DFT (r2SCAN) gives H-decorated N_Si near the interface of SiO2 on Si(001), interface model 2 (8.3 Å into the Si from interface 1) (remark: one site in one model; the passivant doesn't stay bonded at the defect; not checked against measurements) a binding energy (positive if bound) relative to interstitial H 7.0 Å into the Si (Fermi level at the VBM of Si) of 1.58 eV, a binding energy (positive if bound) relative to interstitial H 7.0 Å into the Si (Fermi level at mid-gap of Si) of 2.04 eV and a binding energy (positive if bound) relative to interstitial H 7.0 Å into the Si (Fermi level at the CBM of Si) of 1.90 eV.